{"compound": "SrPd2Sn2", "space_group": "C2/m", "method": "r²SCAN", "hyperbolic spectral bandwidth Δ(ħω) [eV]": 0.00, "average interband dielectric loss factor ε″ over the 800–2500 nm band": 23}
{"compound": "Ba2Mg2Pd", "space_group": "C2/c", "method": "r²SCAN", "ratio of absorption cross-section to particle volume for a small sphere suspended in water at wavelengths of 400 to 700 nm [μm²/μm³]": 29, "ratio of absorption cross-section to particle volume for a small sphere suspended in water at wavelengths of 700 to 1350 nm [μm²/μm³]": 7.0}
{"compound": "Tl4CrBr6", "space_group": "No. 128", "method": "r²SCAN+U+rVV10", "average Bader charge of Tl [e]": 0.67, "average Bader charge of Cr [e]": 1.28, "average Bader charge of Br [e]": -0.66}
{"compound": "CrO(PO4)", "space_group": "No. 9", "method": "HSE06", "calculated minimum direct energy gap [eV]": 3.25}
{"compound": "Ca2PF", "space_group": "No. 59", "method": "r²SCAN", "calculated band-gap energy [eV]": 1.44}
{"compound": "CaRh4P2", "space_group": "No. 136", "method": "r²SCAN", "real relative permittivity (n² − k²) at 633 nm": -4.7, "imaginary permittivity ε″ at 633 nm": 31}
{"compound": "Sc4HfPt5", "space_group": "No. 123", "method": "r²SCAN", "reflectance at 450 nm [%]": 13, "reflectance at 550 nm [%]": 53, "reflectance at 633 nm [%]": 63, "reflectance at 650 nm [%]": 64}
{"compound": "SnSbTe2", "space_group": "P4/mmm", "method": "r²SCAN+rVV10", "reflectance at 450 nm [%]": 75, "reflectance at 550 nm [%]": 78, "reflectance at 633 nm [%]": 79, "reflectance at 650 nm [%]": 79}
{"compound": "LaPt3AuB", "space_group": "No. 191", "method": "r²SCAN", "reflectance at 450 nm [%]": 50, "reflectance at 550 nm [%]": 52, "reflectance at 633 nm [%]": 54, "reflectance at 650 nm [%]": 54}
{"compound": "SrCaMn2O6", "space_group": "No. 65", "method": "r²SCAN+U", "average Bader charge of Sr [e]": 1.61, "average Bader charge of Ca [e]": 1.63, "average Bader charge of Mn [e]": 2.03, "average Bader charge of O [e]": -1.22}
{"compound": "C6H16N2S4W", "space_group": "No. 2", "method": "HSE06", "calculated band-gap energy [eV]": 3.16}
{"compound": "Ca2AuAs", "space_group": "Fm-3m", "method": "HSE06", "calculated band-gap energy [eV]": 0.38}